Calculated properties

r2SCAN+rVV10 gives an isolated Cu adatom on Cu(111) with 0.25 ML of Sb substituted into the surface layer (remark: the added element's arrangement is assumed) an adatom–surface-atom exchange energy of -0.551 eV.